DFT results

We ran DFT-HSE06 on TaRuCoGa [F-43m] (ε_biax = +1% in the (111) plane) and found that its density of states within about 0.2 eV of the Fermi level is 0.243 states/eV per atom, its spin polarisation near the Fermi level is 99.68 % and its largest spin moment on one atom is 1.508 μB.

When AlNbCN [P-6m2] is calculated with vdW-DF3-opt2, the density of states within about 0.2 eV of the Fermi level is 0.450 states/eV per atom.

When TiPd7 [Fm-3m] (at 3 GPa) is calculated with optB86b-vdW, the density of states within about 0.2 eV of the Fermi level is 1.089 states/eV per atom.

We ran rev-vdW-DF2 on VPt₂Te₆ [P-3m1] and found that its density of states within about 0.2 eV of the Fermi level is 0.517 states/eV per atom, its spin polarisation near the Fermi level is 65.22 % and its largest spin moment on one atom is 1.790 μB.

We ran DFT (LDA) on Fe₃Co₂ [P-3m1] and found that its density of states within about 0.2 eV of the Fermi level is 0.837 states/eV per atom, its spin polarisation near the Fermi level is -43.77 % and its largest spin moment on one atom is 2.592 μB.

We ran DFT-PBEsol on γ′-U₂Mo and found that its density of states within about 0.2 eV of the Fermi level is 2.242 states/eV per atom and its mean Fermi velocity is 2.235 10⁵ m/s.

We ran DFT-HSE06 on WC-type molybdenum monocarbide (shear strain of +3.6% between the [0001] and [11-20] directions) and found that its density of states within about 0.2 eV of the Fermi level is 0.156 states/eV per atom, its mean Fermi velocity is 6.413 10⁵ m/s, its energy relative to the unstrained cell is 12.23 meV/atom and its shear stress is 10.71 GPa.

When MnPd₂Ag [P4/mmm] (16 GPa) is calculated with DFT-r2SCAN, the density of states within about 0.2 eV of the Fermi level is 0.275 states/eV per atom, the mean Fermi velocity is 7.469 10⁵ m/s, the spin polarisation near the Fermi level is 0.34 % and the largest spin moment on one atom is 4.110 μB.